r²SCAN gives Ni at a Σ = 13 (510)[001] symmetric tilt GB in face-centred cubic Cu (substituting on the most compressed Cu site, one solute atom per 0.98 nm²) (remark: this method missed its lab check) a ΔE_seg (bulk Cu substitutional reference, negative = exothermic segregation) of 0.04 eV.